Simulation summary

Task: estimate the rev-vdW-DF2 result for NiBrI in R3m, rhombohedral (+2% biaxial strain in the (0001) plane).
Answer: out-of-plane strain ε⊥ for the (0001) orientation -1.290 %

Task: estimate the GGA-PBE result for Sb₂AlGaN₄ in Pm, monoclinic.
Answer: average volume per atom 15.0 Å3/atom